Simulation summary

Q: What does r2SCAN on HSE06 geometries give for the O_i-O_i associate in β-Si3N4 (P6_3/m, no. 176) (charge -1, spin 1/2, about C1 symmetry)?
A: The total spin-up minus spin-down population of the N atoms is 0.88 electrons, the total spin-up minus spin-down population of the O atoms is 0.08 electrons and the total spin-up minus spin-down population of the Si atoms is 0.04 electrons.